Calculated properties

formula	space group	system	method	calculated smallest direct gap [eV]	experimental value
4H-SiC	-	P63mc symmetry prior to optimization	HSE	4.405	SiC (3C, F-43m): smallest direct gap = 6.0 eV (298 K)
SrZnOS	P63mc	with the lattice vectors of BaZnOS	MS0	2.688	-
Sc2GaN3	P-3m1	-1% biaxial strain in the (0001) plane	PBE0-1/3	4.489	-
InAl4Sb5	I-4	-	evGW0@r2SCAN	2.068	-